With ωB97X-D3(BJ), we obtain for the reactant complex of the gas-phase abstraction Ir(acac)(cod) + OH → Ir(CH3C(O)CHC(CH2)O)(cod) + H2O (doublet; acac: acetylacetonate, cod: 1,5-cyclooctadiene) an entropy at 298 K and 1 bar relative to the separated reactants of -138.2 J/(mol K), a Ir-O distance (additional bond between the two reactants) of 1.97 Å, a Ir-O Mayer bond order (additional bond between the two reactants) of 0.93, a total Hirshfeld charge on the first reactant's atoms of 0.27 e and a net spin population on the first reactant's atoms of 0.91.

Calculations on the product complex of the gas-phase reaction C6H5NH2 + Si(OH)3(Si(OH)3) → SiH(OH)3 + Si(OH)3(NHC6H5) (singlet; second reactant: a molecular model of an oxygen vacancy, which is an Si-Si bond; surface modeled: silica) with ωB97X-D3(BJ) yield an entropy at 298 K and 1 bar relative to the separated reactants of -191.7 J/(mol K) and a total Hirshfeld charge on the first reactant's atoms of -0.17 e.

With ωB97X-D3(BJ), we obtain for an intermediate of the gas-phase reaction Ru(C2H5)Cp(CO)2 + SiCl(OSiH3)3 → RuCpCl(CO)2 + Si(OSiH3)3(CH2CH3) (singlet, whose only reacting bonds are the old Ru-C and the new Si-C; second reactant: a molecular model of a chloride; surface modeled: silica) an entropy at 298 K and 1 bar relative to the separated reactants of -232.5 J/(mol K), a H-Cl distance (additional bond between the two reactants) of 2.33 Å, a H-Cl Mayer bond order (additional bond between the two reactants) of 0.15 and a total Hirshfeld charge on the first reactant's atoms of 0.57 e.

Calculations on the reactant complex of the gas-phase ligand exchange Co(tmeda)Cl2 + AlH3 → CoH(tmeda)Cl + AlH2Cl (quartet; tmeda: tetramethylethylenediamine) with ωB97X-D3(BJ) yield an entropy at 298 K and 1 bar relative to the separated reactants of -147.6 J/(mol K), a total Hirshfeld charge on the first reactant's atoms of 0.34 e and a net spin population on the first reactant's atoms of 2.99.

With ωB97X-D3(BJ), we obtain for the gas-phase MoF₆ + AlCl₃ ligand-exchange product complex before dissociation into MoClF₅ and AlCl₂F (multiplicity = 1) an entropy at 298 K and 1 bar relative to the separated reactants of -168.8 J/(mol K), a F-Al distance (additional bond between the two reactants) of 1.77 Å, a F-Al Mayer bond order (additional bond between the two reactants) of 0.66 and a total Hirshfeld charge on the first reactant's atoms of -0.02 e.

Calculations on an intermediate of the gas-phase ligand exchange Cu(iPr-amd) + Al(CH3)2Cl → CuCl + Al(iPr-amd)(CH3)2 (singlet, with both the old and the new bonds; iPr-amd: N,N'-diisopropylacetamidinate) with ωB97X-D3(BJ) yield an entropy at 298 K and 1 bar relative to the separated reactants of -218.3 J/(mol K) and a total Hirshfeld charge on the first reactant's atoms of 0.29 e.

With ωB97X-D3(BJ), we obtain for the pre-reaction complex of the gas-phase ligand exchange BBr₃ + AlCl₃ → BBr₂Cl + AlBrCl₂ (multiplicity = 1) an entropy at 298 K and 1 bar relative to the separated reactants of -145.8 J/(mol K) and a total Hirshfeld charge on the first reactant's atoms of 0.26 e.

Calculations on the product complex of the gas-phase reaction MoOCl4 + Si(OSiH3)3 → MoOCl3 + SiCl(OSiH3)3 (doublet; second reactant: a molecular model of an E′ centre, which is a threefold Si with an unpaired electron; surface modeled: silica) with ωB97X-D3(BJ) yield an entropy at 298 K and 1 bar relative to the separated reactants of -222.9 J/(mol K), a Mo-O distance (additional bond between the two reactants) of 2.44 Å, a Mo-O Mayer bond order (additional bond between the two reactants) of 0.14, a total Hirshfeld charge on the first reactant's atoms of -0.18 e and a net spin population on the first reactant's atoms of 0.99.